Calculated properties

elementary step Ta(CH₃)Cl₂* + * → Ta(CH₃)Cl* + Cl* on Al₃Ta(110) with Al termination; r²SCAN+rVV10//rev-vdW-DF2 (remark: the same calculation in rev-vdW-DF2 missed its lab check); activation barrier from the adsorbed reactant 0.58 eV
the reaction Ta(NH3)F3* → Ta(NH2)F3* + H* on N-terminated ε-TaN(10-11); r²SCAN+rVV10//rev-vdW-DF2 (remark: the same calculation in rev-vdW-DF2 missed its lab check); activation barrier from the adsorbed reactant 0.84 eV
CHCHCHCHC_ads → CCHCHCHC_ads + H_ads on aluminum-terminated theta-phase CuAl₂(001); RPBE//rev-vdW-DF2; activation barrier from the adsorbed reactant 0.88 eV
elementary step Ti(NH)I₃* → Ti(NH)I₂* + I* at the N/Ti-terminated (100) surface of TiN; RPBE//rev-vdW-DF2; activation barrier from the adsorbed reactant 0.37 eV
scission of surface-bound CC(O)CHCO into surface-bound CHC(C)O and CO on Mo(111); optB88-vdW//rev-vdW-DF2 (remark: the same calculation in rev-vdW-DF2 missed its lab check); activation barrier from the adsorbed reactant 0.83 eV
*CHCHCHC → *CCHCHC + *H over Ir(111); r²SCAN+rVV10//rev-vdW-DF2 (remark: the same calculation in rev-vdW-DF2 missed its lab check); activation barrier from the adsorbed reactant 0.27 eV
surface reaction Al(CH₃)₂Cl₂_ads → Al(CH₃)Cl₂_ads + CH₃_ads on RuAl(100), Al termination; r²SCAN+rVV10//rev-vdW-DF2 (remark: the same calculation in rev-vdW-DF2 missed its lab check); activation barrier from the adsorbed reactant 0.55 eV
elementary step CH₃CHCHC* → CH₂CHCHC* + H* at the Al/Rh-terminated (110) surface of RhAl; rev-vdW-DF2 (remark: this method missed its lab check; the barrier may be far too high, as the path may not begin at the reactant's lowest pose); activation barrier from the adsorbed reactant 0.84 eV
the reaction cyclo[CH(SiH)CHCHCHCH]* → cyclo[CH(Si)CHCHCHCH]* + H* on Ru/Si-terminated CsCl-type RuSi(110); rev-vdW-DF2 (remark: this method missed its lab check); activation barrier from the adsorbed reactant 0.67 eV
elementary step SiH₂I* + * → SiH₂* + I* on TaSi₂(101̄2) with Si termination; RPBE//rev-vdW-DF2; activation barrier from the adsorbed reactant 0.16 eV
splitting of SiBr₃CH₃* into SiBr₃* and CH₃* on the tetragonal MoSi₂(112) surface with silicon as the outermost layer; r²SCAN+rVV10//rev-vdW-DF2 (remark: the same calculation in rev-vdW-DF2 missed its lab check); activation barrier from the adsorbed reactant 1.80 eV; energy of the transition state relative to the gas-phase reactant 1.24 eV
the reaction Al(N(CH3)2)3* → Al(N(CH3)2)2* + N(CH3)2* on Al/Ni-terminated NiAl(110); RPBE//rev-vdW-DF2; activation barrier from the adsorbed reactant 0.64 eV; energy of the transition state relative to the gas-phase reactant -0.11 eV
*CH₃C(CH)(CH₃)NH₂ → *CH₃C(C)(CH₃)NH₂ + *H over Ru(0001); rev-vdW-DF2 (remark: this method missed its lab check); activation barrier from the adsorbed reactant 0.24 eV
the reaction SiH2I2* → SiHI2* + H* on Si-terminated CoSi2(111) precovered with 16.1 Si per nm², 1.12 nm² cell; r²SCAN+rVV10//rev-vdW-DF2 (remark: the same calculation in rev-vdW-DF2 missed its lab check on clean surfaces' barriers); activation barrier from the adsorbed reactant 0.46 eV; reverse activation barrier from the separately adsorbed products 1.53 eV; energy of the transition state relative to the gas-phase reactant -0.06 eV
the reaction TiI3* → TiI2* + I* on Si-terminated C49-TiSi2(021) (axes a < c < b); rev-vdW-DF2 (remark: this method missed its lab check); activation barrier from the adsorbed reactant 0.24 eV
elementary step CHNH₂* → CHNH* + H* at the Al/Sc-terminated (111) surface of Al₃Sc; RPBE//rev-vdW-DF2; activation barrier from the adsorbed reactant 1.23 eV
reaction cyclo[CH(SiI3)CHCHCHCH]* → cyclo[CH(SiI2)CHCHCHCH]* + I* on Si-terminated TiSi(210) (axes b < c < a); RPBE//rev-vdW-DF2 (remark: the saddle is mainly another motion than the bond's breaking); activation barrier from the adsorbed reactant 0.18 eV; energy of the transition state relative to the gas-phase reactant -0.14 eV
the reaction SiI2N(C(CH3)(NCH3))(CH3)* → SiIN(C(CH3)(NCH3))(CH3)* + I* on Ni/Si-terminated NiSi(111); RPBE//rev-vdW-DF2; activation barrier from the adsorbed reactant 0.14 eV
reaction Rh(C2H4)(Cp)* → Rh(Cp)* + C2H4* on Si-terminated MnP-type RhSi(011) (axes b < a < c); optB88-vdW//rev-vdW-DF2 (remark: the same calculation in rev-vdW-DF2 missed its lab check); activation barrier from the adsorbed reactant 0.47 eV
the reaction CH3CH2CH2CH2* → CH3CH2CH2CH* + H* on Al-terminated Al3Ti(110); rev-vdW-DF2 (remark: this method missed its lab check); activation barrier from the adsorbed reactant 1.05 eV
reaction Al(CH3)2Cl* → Al(CH3)2* + Cl* on Al-terminated γ-TiAl(110) precovered with 8.8 Cl per nm², 1.37 nm² surface supercell; RPBE//rev-vdW-DF2 (remark: the surface itself rearranges; the layer rearranges into a lower form than its reference; an adsorbed state may be short-lived; the barrier may be far too high, as the path may not begin at the reactant's lowest pose; counts from the reactant's rearranged layer; the search may have missed a lower arrangement of the layer; may include a further rebuilding of the surface; the layer is metastable; getting through the layer probably has a higher barrier; the reactant is unbound in this method, so this means little); activation barrier from the adsorbed reactant 2.58 eV
OH_ads → H_ads + O_ads on NiSi₂(111), Si-terminated; r²SCAN+rVV10//rev-vdW-DF2 (remark: the same calculation in rev-vdW-DF2 missed its lab check); activation barrier from the adsorbed reactant 1.67 eV
splitting of cyclo[C(CH₂CH₃)CH₂CH₂CH₂CH₂] into cyclo[C(CH₂CH₃)CH₂CH₂CH₂CH] and atomic hydrogen on silicon-terminated IrSi(011) (all species adsorbed, axes b < a < c); RPBE//rev-vdW-DF2; activation barrier from the adsorbed reactant 1.01 eV
the reaction PH2* → PH* + H* on Al/Co-terminated CoAl(110); RPBE//rev-vdW-DF2; activation barrier from the adsorbed reactant 0.31 eV
the reaction CCHC* → CHC* + C* on Rh(111) precovered with 4.0 CO per nm², 1.01 nm² cell; RPBE//rev-vdW-DF2; activation barrier from the adsorbed reactant 1.36 eV; reverse activation barrier from the separately adsorbed products 1.00 eV; energy of the transition state less that on the clean surface, both relative to the gas 0.22 eV
*CH₂C(O)CH₂O → *CH₂C(CH₂)O + *O over Cu(111); RPBE//rev-vdW-DF2; activation barrier from the adsorbed reactant 0.97 eV
dissociation of adsorbed CHOH into adsorbed COH and an adsorbed H atom on Si-terminated PtSi(011) (axes b < a < c); optB88-vdW//rev-vdW-DF2 (remark: the same calculation in rev-vdW-DF2 missed its lab check); activation barrier from the adsorbed reactant 1.56 eV
surface reaction CCCCC_ads → CCC_ads + C2_ads on NbSi₂(101̄2), Si termination; r²SCAN+rVV10//rev-vdW-DF2 (remark: the same calculation in rev-vdW-DF2 missed its lab check; the surface itself rearranges); activation barrier from the adsorbed reactant 1.12 eV
elementary step PH₃* → PH₂* + H* at the Al/Ir-terminated (110) surface of IrAl; RPBE//rev-vdW-DF2; activation barrier from the adsorbed reactant 0.41 eV; energy of the transition state relative to the gas-phase reactant -0.89 eV
CNC* dissociation into CN* and C* on Ni(111); r²SCAN+rVV10//rev-vdW-DF2 (remark: the same calculation in rev-vdW-DF2 missed its lab check); activation barrier from the adsorbed reactant 0.59 eV
*WOI → *WI + *O over W(110); RPBE//rev-vdW-DF2; activation barrier from the adsorbed reactant 1.06 eV
surface reaction SiF₃I* → SiF₂I* + F* on the Ni-terminated δ-Ni₂Si(100) surface (axes b < a < c); optB88-vdW//rev-vdW-DF2 (remark: the same calculation in rev-vdW-DF2 missed its lab check; DFT didn't follow the whole path); activation barrier from the adsorbed reactant 0.85 eV; energy of the transition state relative to the gas-phase reactant 0.01 eV